Simulation summary

When the ligand transfer F* + Al(C2H5)3 → C2H5* + AlF(C2H5)2, which hands C2H5 to a top Ga atom (originally bonded to 5 F) on GaF3(01-12) at its fivefold site (2.01 nm² cell) is calculated with rev-vdW-DF2//r2SCAN+rVV10 (remark: not checked against measurements), the ΔE_min of the bound states found relative to the separated reactants is -3.19 eV and the reaction energy from the deepest bound state found to the separated products is 2.39 eV.
When the ligand transfer F* + AlCl(CH3)2 → CH3* + AlFCl(CH3), which hands CH3 to a top Zn atom (originally bonded to 4 F and 1 O) on fluorinated w-ZnO(10-10) (11.9 F/nm²) (A = 1.34 nm² per surface cell) is calculated with r2SCAN+rVV10 (remark: not checked against measurements; the surface is metastable, as it has a lower form), the ΔE_min of the bound states found relative to the separated reactants is -2.67 eV and the reaction energy from the deepest bound state found to the separated products is 2.29 eV.